Simulation summary

At the r2SCAN level, cubic tantalum carbide (space group Fm-3m, no. 225) (under (001)[110] shear, all other stress components relaxed) shows a deformation energy (1.4% strain in shear) of 1.3 meV atom⁻¹, a deformation energy (3.5% strain in shear) of 8.2 meV atom⁻¹, a deformation energy (7% strain in shear) of 32.8 meV atom⁻¹, a deformation energy (10.5% strain in shear) of 73.3 meV atom⁻¹, a deformation energy (14% strain in shear) of 128.7 meV atom⁻¹ and a deformation energy (17.5% strain in shear) of 198.5 meV atom⁻¹.
According to r2SCAN, cubic hafnium nitride (space group Fm-3m, no. 225) ([111] tensile deformation with full transverse and shear relaxation) has an elastic strain energy per atom under a tensile strain of 1% of 1.2 meV atom⁻¹, an elastic strain energy per atom under a tensile strain of 2.5% of 7.6 meV atom⁻¹, an elastic strain energy per atom under a tensile strain of 5% of 29.4 meV atom⁻¹, an elastic strain energy per atom under a tensile strain of 7.5% of 64.6 meV atom⁻¹, an elastic strain energy per atom under a tensile strain of 10% of 112.9 meV atom⁻¹ and an elastic strain energy per atom under a tensile strain of 12.5% of 174.1 meV atom⁻¹.
At the r2SCAN level, hexagonal germanium (space group P63/mmc, no. 194) (hexagonal-diamond structure, in tension along [10-10], other stresses relaxed) shows an elastic strain energy per atom under a tensile strain of 1% of 1.0 meV atom⁻¹, an elastic strain energy per atom under a tensile strain of 2.5% of 6.2 meV atom⁻¹, an elastic strain energy per atom under a tensile strain of 5% of 23.6 meV atom⁻¹, an elastic strain energy per atom under a tensile strain of 7.5% of 50.6 meV atom⁻¹, an elastic strain energy per atom under a tensile strain of 10% of 85.7 meV atom⁻¹ and an elastic strain energy per atom under a tensile strain of 12.5% of 126.6 meV atom⁻¹.
At the PBEsol level, Co (space group Fm-3m) (in tension along [100], other stresses relaxed) (remark: past the first instability in PBEsol) shows an elastic strain energy per atom under a tensile strain of 30% of 457.9 meV atom⁻¹, an elastic strain energy per atom under a tensile strain of 32.5% of 516.1 meV atom⁻¹, an elastic strain energy per atom under a tensile strain of 35% of 574.7 meV atom⁻¹, an elastic strain energy per atom under a tensile strain of 37.5% of 633.3 meV atom⁻¹, an elastic strain energy per atom under a tensile strain of 40% of 691.6 meV atom⁻¹ and an elastic strain energy per atom under a tensile strain of 42.5% of 749.4 meV atom⁻¹.
At the r2SCAN level, Pd (space group Fm-3m) (in tension along [100], other stresses relaxed) (remark: a lower, probably false magnetic state was set aside; past the first instability in r2SCAN) shows an elastic strain energy per atom under a tensile strain of 7.5% of 18.3 meV atom⁻¹, an elastic strain energy per atom under a tensile strain of 10% of 33.4 meV atom⁻¹, an elastic strain energy per atom under a tensile strain of 12.5% of 54.6 meV atom⁻¹, an elastic strain energy per atom under a tensile strain of 15% of 81.9 meV atom⁻¹, an elastic strain energy per atom under a tensile strain of 17.5% of 114.8 meV atom⁻¹ and an elastic strain energy per atom under a tensile strain of 20% of 152.5 meV atom⁻¹.
At the r2SCAN level, an ordered substitutional alloy with S occupying 1/8 of the P sites in indium phosphide (space group F-43m, no. 216) (In8P7S (F-43m), uncharged cell, stretched in the [111] direction with all other strains free to relax) shows an elastic strain energy per atom under a tensile strain of 13.8% of 114.8 meV atom⁻¹, an elastic strain energy per atom under a tensile strain of 14.4% of 124.0 meV atom⁻¹, an elastic strain energy per atom under a tensile strain of 14.7% of 128.6 meV atom⁻¹ and an elastic strain energy per atom under a tensile strain of 15% of 133.0 meV atom⁻¹.
According to r2SCAN, IrSi (space group Pnma) (MnP-type structure, axes b < a < c, in shear on (001) along [010], other stresses relaxed) has a deformation energy (1.4% strain in shear) of 1.2 meV atom⁻¹, a deformation energy (3.5% strain in shear) of 7.1 meV atom⁻¹, a deformation energy (7% strain in shear) of 28.4 meV atom⁻¹, a deformation energy (10.5% strain in shear) of 63.5 meV atom⁻¹, a deformation energy (12.2% strain in shear) of 86.4 meV atom⁻¹ and a deformation energy (13% strain in shear) of 96.8 meV atom⁻¹.
At the r2SCAN level, cubic platinum (space group Fm-3m, no. 225) ([111] tensile deformation with full transverse and shear relaxation) (remark: a lower, probably false magnetic state was set aside; past the first instability in r2SCAN) shows an elastic strain energy per atom under a tensile strain of 5% of 17.1 meV atom⁻¹, an elastic strain energy per atom under a tensile strain of 7.5% of 38.9 meV atom⁻¹, an elastic strain energy per atom under a tensile strain of 10% of 68.8 meV atom⁻¹, an elastic strain energy per atom under a tensile strain of 12.5% of 105.5 meV atom⁻¹, an elastic strain energy per atom under a tensile strain of 15% of 147.7 meV atom⁻¹ and an elastic strain energy per atom under a tensile strain of 17.5% of 194.0 meV atom⁻¹.
According to r2SCAN, an ordered substitutional alloy with Re occupying 1/16 of the W sites in tungsten (space group Im-3m, no. 229) (W15Re (Pm-3m), neutral cell, [100] uniaxial tension with lateral and shear stresses relaxed) has an elastic strain energy per atom under a tensile strain of 13.6% of 262.8 meV atom⁻¹, an elastic strain energy per atom under a tensile strain of 15% of 303.3 meV atom⁻¹ and an elastic strain energy per atom under a tensile strain of 17.5% of 370.2 meV atom⁻¹.
According to r2SCAN, an ordered alloy with Pd on 1 of 16 Cu sites in Cu (space group Fm-3m) (neutral Cu15Pd cell of symmetry Im-3m, in tension along [110], other stresses relaxed) has an elastic strain energy per atom under a tensile strain of 1% of 0.6 meV atom⁻¹, an elastic strain energy per atom under a tensile strain of 2.5% of 3.1 meV atom⁻¹, an elastic strain energy per atom under a tensile strain of 5% of 10.3 meV atom⁻¹, an elastic strain energy per atom under a tensile strain of 6.2% of 14.6 meV atom⁻¹, an elastic strain energy per atom under a tensile strain of 7.5% of 19.2 meV atom⁻¹ and an elastic strain energy per atom under a tensile strain of 8.8% of 23.7 meV atom⁻¹.
At the r2SCAN level, cubic indium arsenide (space group F-43m, no. 216) (under (111)[11-2] shear, all other stress components relaxed) shows a deformation energy (1.4% strain in shear) of 0.4 meV atom⁻¹, a deformation energy (3.5% strain in shear) of 2.4 meV atom⁻¹, a deformation energy (7% strain in shear) of 9.1 meV atom⁻¹, a deformation energy (10.5% strain in shear) of 19.8 meV atom⁻¹, a deformation energy (14% strain in shear) of 33.8 meV atom⁻¹ and a deformation energy (17.5% strain in shear) of 50.6 meV atom⁻¹.
According to r2SCAN, an ordered substitutional alloy with Rh occupying 1/16 of the Mo sites in molybdenum (space group Im-3m, no. 229) (Mo15Rh (Pm-3m), neutral cell, [100] uniaxial tension with lateral and shear stresses relaxed) has an elastic strain energy per atom under a tensile strain of 12.5% of 190.4 meV atom⁻¹, an elastic strain energy per atom under a tensile strain of 13.8% of 218.1 meV atom⁻¹ and an elastic strain energy per atom under a tensile strain of 15% of 244.6 meV atom⁻¹.
According to r2SCAN, hexagonal tungsten carbide (space group P-6m2, no. 187) (WC structure, under uniaxial compressive stress along [10-10]) has a strain energy at 0.8% compressive strain of 1.4 meV atom⁻¹, a strain energy at 2% compressive strain of 8.6 meV atom⁻¹, a strain energy at 4% compressive strain of 35.5 meV atom⁻¹, a strain energy at 6% compressive strain of 82.3 meV atom⁻¹, a strain energy at 8% compressive strain of 151.4 meV atom⁻¹ and a strain energy at 10% compressive strain of 243.6 meV atom⁻¹.
At the r2SCAN level, an ordered substitutional alloy with Si occupying 1/16 of the Ru sites in ruthenium (space group P63/mmc, no. 194) (Ru15Si (P-6m2), uncharged cell, stretched in the [0001] direction with all other strains free to relax) (remark: run without spin, though a magnetic state lies lower at the highest stress) shows an elastic strain energy per atom under a tensile strain of 1% of 2.1 meV atom⁻¹, an elastic strain energy per atom under a tensile strain of 2.5% of 12.8 meV atom⁻¹, an elastic strain energy per atom under a tensile strain of 5% of 48.5 meV atom⁻¹, an elastic strain energy per atom under a tensile strain of 7.5% of 102.3 meV atom⁻¹, an elastic strain energy per atom under a tensile strain of 8.8% of 134.8 meV atom⁻¹ and an elastic strain energy per atom under a tensile strain of 10% of 170.0 meV atom⁻¹.
At the r2SCAN level, NbN (space group Fm-3m) (in uniaxial strain normal to (100), lateral lattice held) (remark: in r2SCAN the structure is unstable, or nearly so, even before it's strained) shows an elastic strain energy per atom under a tensile strain of 1.2% of 3.2 meV atom⁻¹, an elastic strain energy per atom under a tensile strain of 3% of 18.2 meV atom⁻¹, an elastic strain energy per atom under a tensile strain of 6% of 63.1 meV atom⁻¹, an elastic strain energy per atom under a tensile strain of 9% of 123.6 meV atom⁻¹, an elastic strain energy per atom under a tensile strain of 12% of 191.6 meV atom⁻¹ and an elastic strain energy per atom under a tensile strain of 15% of 262.5 meV atom⁻¹.
According to r2SCAN, hexagonal indium nitride (space group P63mc, no. 186) (wurtzite phase, under pure shear stress on the (10-10) plane in the [-12-10] direction) has a deformation energy (21% strain in shear) of 106.8 meV atom⁻¹, a deformation energy (24.5% strain in shear) of 138.1 meV atom⁻¹, a deformation energy (26.2% strain in shear) of 153.8 meV atom⁻¹ and a deformation energy (28% strain in shear) of 169.1 meV atom⁻¹.